First-principles data

At the PBE0-D3(BJ) level, the gas-phase reaction RhBr → Rh + Br (remark: spin-orbit coupling is treated only roughly) shows an initial-state Rh-Br bond length for the ligand that is lost of 2.385 Å, a total Wiberg-Mayer bond order to the dissociating ligand of 0.81, a relaxed stretching force constant of the bond being broken of 177 N/m, a net Bader charge on the leaving group in the reactant of -0.49 e and an electronic dissociation energy to unrelaxed fragments of 345 kJ mol⁻¹.